We ran rev-vdW-DF2 on Hf(NMe2)4* on bare W(110) (molecular adsorbate, areal density 0.88 nm⁻²) (remark: at best metastable, as a reacted form is lower in r2SCAN+rVV10) and found that its shortest bond from adsorbate N to surface W is 2.31 Å.